Si–O bond cleavage in Si(OSiH₃)(OH)₂-OSiH₃ (a cluster model of SiO₂) by F⁻ in aqueous solution, 1 additional explicit water molecule(s), etchant 1 mol/L, associative pathway
functional: LC-ωPBE-D3(BJ)/SMD//B3LYP-D4
remark: this method missed its lab check; the change with temperature is unreliable; with so few waters the barrier may be far off
log10 of the Eyring rate constant per bond (s⁻¹) at 80 °C and 1 M etchant: 4.7

β-Si₃N₄(0001) with respective NH₂ and NH surface densities of 6.0 and 6.0 nm⁻², reaction N-H* + GeH4 → N-GeH3* + H2 (first ligand exchange), 1.50 nm² surface cell
functional: transition-state theory on RPBE//r²SCAN+rVV10
remark: r2SCAN+rVV10 missed its lab check on barriers
log10 of the pseudo-first-order rate constant (s⁻¹) for reaction of a free site with the gas at 1 Torr and 100 °C: -28.2
log10 of the pseudo-first-order rate constant (s⁻¹) for reaction of a free site with the gas at 1 Torr and 200 °C: -21.8
log10 of the pseudo-first-order rate constant (s⁻¹) for reaction of a free site with the gas at 1 Torr and 300 °C: -17.6
log10 of the pseudo-first-order rate constant (s⁻¹) for reaction of a free site with the gas at 1 Torr and 400 °C: -14.6

(101̄0) LaCl₃ surface, reaction La* + Cl* + HBr(g) → LaBr* + HCl(g) at a top La atom (originally bonded to 8 Cl), surface unit cell of 1.96 nm²
functional: RPBE//r²SCAN+rVV10
remark: not checked against measurements
reaction energy for uptake of the ligand: -0.05 eV

clean (110) surface of AlSb, reaction Sb(CH3)3(g) → Sb(CH3)2* + CH3* (dissociative adsorption; Sb(CH3)2 goes to the Sb atom and CH3 to the Al atom) at two bonded surface atoms (bare Al and bare Sb), surface cell area 1.61 nm²
functional: HSE06-D3(BJ)//r²SCAN+rVV10
remark: not checked against measurements
adsorption energy prior to reaction, negative for binding: -1.50 eV
E_rxn (product vs. separated reactants): -2.03 eV